DFT results

Ca2Pt2Cd [Immm], (011) top surface, current along [100], single crystal with fully diffuse surfaces / r²SCAN + a Boltzmann size-effect model (remark: not checked against measurements; its bulk resistivity comes from a calculation that missed its lab check) / thin-film resistivity at 295 K and 5 nm thickness: 19.2 μΩ·cm / thin-film resistivity at 295 K and 10 nm thickness: 13.9 μΩ·cm / thin-film resistivity at 295 K and 20 nm thickness: 11.2 μΩ·cm
aqueous conversion of [Ce(C3H2O4)3(H2O)2]³⁻ (distorted square antiprismatic, doublet, ligand bound by 6 carboxyl O) to [Ce(C3H2O4)3(H2O)]³⁻ (capped trigonal prismatic, doublet, ligand bound by 6 carboxyl O), balanced by liquid water; ligand, in any protonation state: malonate / r²SCAN-D4/SMD//B3LYP-D4 with no outer waters (remark: not checked against measurements; Ce's f orbital was held fixed, which can move it by several kJ/mol) / ΔG⦵ at 25 °C: 2.0 kJ/mol
amorphous indium gallium zinc oxide with an atomic ratio of In:Ga:Zn = 1:1:4, O atom (of those within 4 Å) whose 1s level changes most at an O vacancy (charge 0) / HSE06 ΔSCF on r²SCAN geometries (remark: not checked against measurements; a learned potential made the glass; some sites may ionize in a larger cell; some sites include a lasting rearrangement of the glass) / O 1s core-level shift (CLS) averaged over the 3 sites with 1 In, 1 Ga and 2 Zn as bonded neighbours, referenced to the mean O binding energy in the defect-free film: 0.09 eV / ΔEB(O 1s) relative to the O average in the defect-free film (mean of the 5 sites coordinated to 4 Zn): -0.05 eV
the gas-phase ligand exchange Hf(N(CH3)2)3Cp + BH3 → HfH(N(CH3)2)2Cp + BH2N(CH3)2 / PBE0-D3(BJ)//ωB97X-D3(BJ) (remark: not checked against measurements) / ΔHTS (298 K, singlet, step 2 of 2, vs. separated reactants): -137.2 kJ/mol
amorphous gallium zinc oxide with an atomic Ga:Zn ratio of 5:1, Zn atom (neighbours O at 1.89, 1.96, 2.00 and 2.08 Å; nearest metal Ga at 2.83 Å), quenched, defect-free, sample ID 8 / HSE06 ΔSCF on r²SCAN geometries (remark: not checked against measurements; a learned potential made the glass) / Zn 2p XPS binding energy shift vs. the mean over Zn atoms in the defect-free film: 0.35 eV
Ta2AlC [P63/mmc, no. 194], Ti(Al) defect / RPBE on r²SCAN geometries (remark: not checked against measurements) / defect formation energy of dissolved Ti, chemical potentials fixed by bulk Ti and bulk Al: 0.46 eV
WCl5* + Si* → WCl4* + SiCl* on Si-terminated tetragonal WSi2(112) with a Si precoverage of 14.5 per nm², in-plane cell area 1.24 nm² / harmonic transition-state theory on RPBE//rev-vdW-DF2 (remark: the barrier may be too high, as the path starts above the reactants' lowest state; the surface itself rearranges; the search may have missed a lower arrangement of the layer; the path may rise further; only an estimate, as no saddle converged; further bonds break past the saddle) / log10 k_fwd (s⁻¹ per site, unit coverages) at 200 °C: -7.2 / log10 k_fwd (s⁻¹ per site, unit coverages) at 300 °C: -3.8 / log10 k_fwd (s⁻¹ per site, unit coverages) at 400 °C: -1.3
bare GaAs(110) surface, surface Ga atom (bonded to 3 As, and to F of the adsorbate; 2.4 Å below the adsorbate-free surface's top heavy atom) beside reacted ClF3 (split into Cl (on As), F (on As) and 2 × F (on Ga)), surface concentration Γ = 0.74 nm⁻² / HSE06 ΔSCF on r²SCAN+rVV10 geometries (remark: its lab check passed, but had no case like this; other products may be lower) / Ga 2p3/2 CLS relative to the substrate component: 0.53 eV
Cl on O's site in amorphous In-Ga-Zn oxide (In:Ga:Zn = 10:1:1), at an O site originally bonded to In at 2.15 Å, In at 2.15 Å, In at 2.21 Å, In at 2.21 Å / DD-PBE0 (remark: a learned potential made the glass; not checked against measurements; one site in one model) / Fermi level, counted upwards from the conduction band minimum, at which the ion takes two electrons and parts into a neutral O vacancy and a distant ion (charge +1): -0.37 eV
hydroxylated (010) surface of β-Ga2O3 with OH densities of 5.8 nm⁻² (terminal) and 5.8 nm⁻² (bridging), surface O atom (bonded to H and Ga, and to Ti of the adsorbate; 0.4 Å below the adsorbate-free surface's top heavy atom; one of 2 alike) beside the adsorbed product of the step O-H* + Ti(OiPr)4 → O-Ti(OiPr)3* + iPrOH, surface concentration Γ = 0.73 nm⁻² / r²SCAN+rVV10 (remark: the product may have lower forms) / bond distance R(O–H): 0.96 Å / bond distance R(O–Ga): 1.92 Å / O–Ti(ads) bond length: 2.18 Å
reaction H2O2 + Si(OH)3(OSiF2(OH)) → SiF2(OH)(OOH) + Si(OH)4 in aqueous solution, 1 molar in pure water, molecules treated as undissociated, explicit solvent omitted / ωB97M-V/C-PCM//B3LYP-D4 (remark: checked against only a few measurements) / Gibbs free energy of reaction at 25 °C: 32.8 kJ/mol
O vacancy with 2 added H atoms near the amorphous HfO2/amorphous SiO2 interface, in the amorphous SiO2, 0.8 Å away from interface 1 / DFT (r2SCAN) (remark: one site in one model; the passivant doesn't stay bonded at the defect; an unsure charge correction; the same calculation in HSE06 missed its lab check) / thermodynamic charge-state transition energy (+4/+2) measured from the valence band top of amorphous HfO2: 1.04 eV
H-covered (000-1) surface of GaN, reaction CH3(g) + H* → CH4(g) (abstraction by a radical) at a surface N atom, fractional H surface coverage 0.75, slab supercell with 1.05 nm² surface area per side / transition-state theory on HSE06-D3(BJ)//r²SCAN+rVV10 (remark: r2SCAN+rVV10 missed its lab check on barriers) / lg(r/s⁻¹) per free surface site, gas → TS, 1 Torr, 700 °C: 2.4 / lg(r/s⁻¹) per free surface site, gas → TS, 1 Torr, 900 °C: 2.7 / lg(r/s⁻¹) per free surface site, gas → TS, 1 Torr, 1100 °C: 3.0
amorphous In-Ga-Zn oxide (In:Ga:Zn = 2:3:1), Ga atom (bonded to 4 O; 2.54 Å from the defect) at interstitial H (charge +1; as a hydroxyl; nearest metals Ga at 2.5 Å, In at 2.6 Å, Ga at 2.7 Å, In at 2.9 Å and Ga at 2.9 Å) / LAK on r²SCAN geometries (remark: such values missed their lab check; a learned potential made the glass) / ⁷¹Ga C_Q: 16.6 MHz
transition state of the gas-phase protolysis Sc(Me-amd)Cp2 + HCl → ScCp2Cl + HMe-amd, singlet path, step 1 of 2; HMe-amd: N,N'-dimethylacetamidine, Me-amd: N,N'-dimethylacetamidinate / ωB97X-D3(BJ) / absolute value of the imaginary frequency: 278 1/cm / q_Hirshfeld (first reactant fragment): 0.21 e
polar orthorhombic HfO2 [Pca21, no. 29], Si(Hf)–C(O) center, charge +1, at a 4-fold site of O, C1 symmetry, atom: the defect's C, with 1 O, 1 Si and 2 Hf as neighbours / DFT (r2SCAN) / on-site IFC along the stiffest principal axis (rest of the lattice fixed): 32.0 eV/Å² / on-site force constant along the intermediate principal axis (all other atoms fixed): 18.4 eV/Å² / on-site force constant along the softest direction (all other atoms fixed): 6.41 eV/Å²
MFM capacitor at V = 0 (film: Pca21 Hf0.5Zr0.5O2 (111), both electrodes: Ru (0001)), 6 cation planes thick, ordered alloy, hcp Ru strained to fit the film, single domain, polarization counted from cubic fluorite, with Ga in place of all the outermost cations and 1/2 O removed for each outermost cation at its top interface, polarized toward the top interface / r²SCAN+rVV10 (remark: not checked against measurements; an interface reacted) / out-of-plane zero-field polarization of the structure at the film center, relative to cubic fluorite: 39.7 μC/cm² / electric displacement at the centre of the film: 42.5 μC/cm² / out-of-plane strain at the film center relative to bulk with the same in-plane lattice parameters: -0.1 %
adsorbate-free Cu(110), band of the skeletal bend at N bonded to two C and two Cu (mixed with the symmetric Cu-N stretch of N bonded to two C and two Cu; rock of CH3 bonded to N; one mode per cell) at the reacting site after the step SiMe3(NMe2) → SiMe3* + NMe2*, in-plane cell area of 1.1 nm² / DFT-PBEsol (remark: such values missed their lab check in r2SCAN+rVV10; the product may have lower forms) / harmonic frequency: 471 1/cm
bare Ag(111) substrate, ordered monolayer of the amine C12H27N (R-NH2 → RNH2*, R = dodecyl), molecular coverage 3.97 nm⁻², 2 per periodic cell / optB88-vdW on rev-vdW-DF2 geometries (remark: not checked against measurements) / monolayer formation energy per molecule from the uncoated substrate and the vapor (negative values favorable): -1.85 eV
amorphous indium zinc oxide with an atomic In:Zn ratio of 1:2, In atom (with a share of the trapped electrons; neighbours O at 2.14, 2.22, 2.24 and 2.46 Å; nearest metal Zn at 2.69 Å; 2.37 Å from the defect) at an O vacancy (charge 0; the missing O was bonded to 1 In and 3 Zn; nearest metals Zn at 1.7 Å, In at 2.4 Å, Zn at 2.4 Å, Zn at 2.7 Å and Zn at 3.0 Å) / DFT (r2SCAN) (remark: a learned potential made the glass) / s-electron gain inside the atomic sphere vs. the same atom with no defect: 0.14
amorphous SiO2 with 4.1 F per nm², etch step (*O)2SiF2 + HF(g) + HF(g) → (*O)SiF3 + *OH + HF(g) (HF breaking the Si-O back bond, with a second HF as the proton's relay; once the site has reacted with 1 HF), at the Si that starts bonded to F at 1.56, F at 1.57, O at 1.60 and O at 1.60 Å, whose 1.60 Å bond breaks, 1.45 nm² cell / r²SCAN+rVV10 (remark: one patch of a glass that a learned potential made; one site of one small amorphous model; the surface is metastable, as it has a lower form) / change in outward dipole moment per cell from the initial surface to the transition state: 0.22 e Å / Δμ per cell along the outward normal (final minus initial surface, any gaseous product removed): 0.14 e Å
amorphous indium gallium oxide with an atomic In:Ga ratio of 2:1, O atom (bonded to 3 In; 3.77 Å from the defect) at an O vacancy (charge 0; the missing O was bonded to 3 In and 1 Ga; nearest metals In at 2.0 Å, In at 2.1 Å, In at 2.1 Å, Ga at 2.3 Å and Ga at 4.0 Å) / LAK on r²SCAN geometries (remark: such values missed their lab check; a learned potential made the glass; it may ionize in a larger cell) / nuclear quadrupole coupling constant C_Q of ¹⁷O: -5.12 MHz
wurtzite AlN with Si on 6.25% of the cation sites and compensating vacancies on 2.08% of the cation sites, (0001) film at +3% biaxial strain, one quasi-random Al44Si3N48 cell, uniform polarization reversal through the layered hexagonal structure / r²SCAN+rVV10 / volume per cation at the transition state: 18.72 Å³ / transition-state c/a ratio: 1.335 / theoretical VBM–CBM gap (at the transition state): 3.8 eV
Ta2N [P-31m, no. 162], B(i) defect, ground-state site, B displaces host N from its site, 6-fold Ta coordination, ejected N off the lattice / DFT (r2SCAN) / shortest B-Ta interatomic distance: 2.18 Å / d(B–V_N) with the vacancy at the nearest ideal N site: 0.02 Å